{"compound": "Cs6Br3Cl2", "space_group": "C2/m", "method": "r²SCAN+rVV10 shifted to the HSE06 gap", "n (λ = 589 nm, E at 30° to a)": 1.20, "refractive index along the b axis at 589 nm": 1.19, "refractive index at 589 nm at 49° to the c axis": 1.33}
{"compound": "OsY2B6", "space_group": "Pbam", "method": "r2SCAN", "Os-site Vzz [×10²¹ V/m²]": 5.56, "asymmetry parameter of the electric field gradient at Os": 0.88, "modulus of the osmium nuclear quadrupole coupling e²Qq/h [MHz]": 116, "highest Os NQR frequency [MHz]": 64.8}
{"compound": "Ni5Pt6Sb", "space_group": "Immm", "method": "r²SCAN + SOC", "magnetocrystalline anisotropy energy per unit volume [MJ/m³]": 1.79, "magnetocrystalline energy [meV per magnetic atom]": 0.37, "anisotropy field [T]": 11, "κ (magnetic hardness)": 3.79, "upper bound on (BH)_max [kJ/m³]": 31}
{"compound": "Mo2WSe6", "space_group": "P3m1", "method": "r²SCAN + SOC", "remark": "The undoped crystal's own electrons and holes change the coefficient by 10 μV/K or more up to 10¹⁸ per cm³ at 900 K, and the second set's often at heavier doping and lower temperature too. Those values hang on the gap, and on giving electrons and holes the same relaxation time. r2SCAN usually makes a gap too narrow. HSE06 gives these bands a gap of 1.30 eV", "intrinsic c-axis conductivity normalised by the relaxation time τ at 600 K [×10¹⁸ per Ω m s]": 0.00013, "intrinsic c-axis conductivity normalised by the relaxation time τ at 900 K [×10¹⁸ per Ω m s]": 0.0053}
{"compound": "HgC4N2H4Br2", "space_group": "Imma", "method": "r²SCAN+rVV10", "Hg-site Vzz [×10²¹ V/m²]": -6.06, "asymmetry parameter of the electric field gradient at Hg": 0.82, "modulus of the mercury nuclear quadrupole coupling e²Qq/h [MHz]": 56.7, "highest Hg NQR frequency [MHz]": 31.3, "asymmetry parameter of the electric field gradient at N": 0.16}
{"compound": "AgAl5S8", "space_group": "F-43m", "method": "r2SCAN", "largest linear electro-optic coefficient [pm/V]": 0.25, "(n³r)_max [pm/V]": 3.71, "maximum electro-optic figure of merit n³r/ε (ε along the field) [pm/V]": 0.34}
{"compound": "Fe2NiAu", "space_group": "P4/mmm", "method": "r2SCAN", "Au-site Vzz [×10²¹ V/m²]": -5.04, "asymmetry parameter of the electric field gradient at Au": 0.00, "modulus of the gold nuclear quadrupole coupling e²Qq/h [MHz]": 66.7, "highest Au NQR frequency [MHz]": 33.4}
{"compound": "HfGa2", "space_group": "I41/amd", "system": "holes", "method": "HSE06 + SOC", "300 K Seebeck coefficient when doped to 1e+18 carriers per cubic centimeter [μV K⁻¹]": 3, "300 K Seebeck coefficient when doped to 1e+19 carriers per cubic centimeter [μV K⁻¹]": 3, "300 K Seebeck coefficient when doped to 1e+20 carriers per cubic centimeter [μV K⁻¹]": 4, "300 K Seebeck coefficient when doped to 1e+21 carriers per cubic centimeter [μV K⁻¹]": 5}
{"compound": "In4Sb2S9", "space_group": "P-3c1", "method": "HSE06 + SOC", "intrinsic σ/τ along the a axis at 900 K [×10¹⁸ per Ω m s]": 0.0021, "intrinsic c-axis conductivity normalised by the relaxation time τ at 900 K [×10¹⁸ per Ω m s]": 0.0034}
{"compound": "Pt2CaSi", "space_group": "Pnma", "method": "r2SCAN", "asymmetry parameter of the electric field gradient at Si": 0.21}
{"compound": "NiMg2O4", "space_group": "Imma", "method": "GW (G₀W₀@r²SCAN)", "calculated electronic band gap [eV]": 1.9}
{"compound": "BiInO4", "space_group": "P2/c", "system": "holes", "method": "HSE06 + SOC", "900 K Seebeck coefficient when doped to 1e+18 carriers per cubic centimeter [μV K⁻¹]": 410, "900 K Seebeck coefficient when doped to 1e+19 carriers per cubic centimeter [μV K⁻¹]": 687, "900 K Seebeck coefficient when doped to 1e+20 carriers per cubic centimeter [μV K⁻¹]": 496, "900 K Seebeck coefficient when doped to 1e+21 carriers per cubic centimeter [μV K⁻¹]": 299}
{"compound": "orthorhombic HfSi2(010) on top of hexagonal AlN(11-20)", "method": "r²SCAN+rVV10", "interface dipole barrier [eV]": 1.11}
{"compound": "glassy In14Ga8Te73Se5", "method": "r²SCAN with HSE06's shift", "calculated E_Tauc [eV]": 0.872}
{"compound": "NaSn2P3O12", "space_group": "R-3c", "system": "point defect Al(Sn), at the defect's most favorable μ limit", "method": "r²SCAN with HSE06 band edges", "remark": "further charges may be stable", "formation energy ΔEf with the Fermi level at the center of the bandgap [eV]": 0.46}
{"compound": "In0.375Al0.625N/Al0.875Ga0.125N on GaN(0001)", "method": "HSE06 + SOC", "remark": "this method failed a lab check: barrier for holes", "Ev(In0.375Al0.625N) - Ev(Al0.875Ga0.125N) [eV]": 0.355}
{"compound": "Co2YAs2", "space_group": "P4/nmm", "method": "r²SCAN + SOC", "m_orb(Y) for M ∥ a [μ_B]": -0.005}
{"compound": "RhFeScSi2", "space_group": "I-4m2", "method": "r²SCAN + SOC", "Sc orbital magnetic moment (spin quantization axis along b) [μ_B]": -0.003, "Fe orbital magnetic moment (spin quantization axis along b) [μ_B]": 0.054, "Sc orbital moment for magnetization along [1 0 −0.08] [μ_B]": -0.003, "Fe orbital moment for magnetization along [1 0 −0.08] [μ_B]": 0.052}
{"compound": "ZnAg3La3", "space_group": "C2/m", "method": "r2SCAN", "Zn-site Vzz [×10²¹ V/m²]": 4.13, "asymmetry parameter of the electric field gradient at Zn": 0.31, "modulus of the zinc nuclear quadrupole coupling e²Qq/h [MHz]": 12.2, "highest Zn NQR frequency [MHz]": 3.59}
{"compound": "PtNi2Mn", "space_group": "I-4m2", "method": "r²SCAN + SOC", "magnetocrystalline anisotropy energy per unit volume [MJ/m³]": 0.17, "magnetocrystalline energy [meV per magnetic atom]": 0.026}
{"compound": "La2Cu3Au2", "space_group": "C2/m", "method": "r2SCAN", "modulus of the gold nuclear quadrupole coupling e²Qq/h [MHz]": 336, "highest Au NQR frequency [MHz]": 179}
{"compound": "Sr3CaAu2", "space_group": "C2/m", "method": "r2SCAN", "net spin moment [μB/atom]": 0.0}
{"compound": "ordered CuAlTe1.5S0.5", "space_group": "C2", "system": "point defect Co(Cu)", "method": "DD-RSH-CAM", "(0/+1) level relative to the valence band maximum [eV]": 1.82, "(0/+1) level's depth below the conduction band minimum [eV]": 0.65}
{"compound": "NaPO3 (sodium metaphosphate)", "space_group": "P-1", "system": "evaluated at temperature T = 300 K", "method": "r2SCAN", "median lifetime of phonons carrying heat along the best-conducting direction [ps]": 1.6}